Crystal	Symmetry	System	Method	Result
Au2ScGaSe4	P-3m1	-	SevenNet-0 (machine-learned potential)	modulus of rigidity (Hill average) 10.78 GPa; E_VRH 30.26 GPa; elastic stiffness c11 57.40 GPa; elastic stiffness c12 26.08 GPa; elastic stiffness c13 48.31 GPa; elastic stiffness c33 212.8 GPa
CoNi3Al4	Im-3m	+1% biaxial strain in the (001) plane	DFT (LDA)	electronic density of states near the Fermi level (within about 0.2 eV) 0.581 states/eV per atom; near-E_F spin polarization -18.67 %; largest single-site spin moment (m_max) 0.530 μB
SnCdTe2	R-3m	on the lattice of SnZnTe2	DFT-PBEsol	mean nearest-neighbour (NN) spacing 2.958 Å; average distance from the Cd site to its 6 nearest neighbors 2.935 Å
Li6S2HI	C2	+1.5% biaxial strain in the (001) plane	DFT-PBEsol	CBM effective mass 0.46 mₑ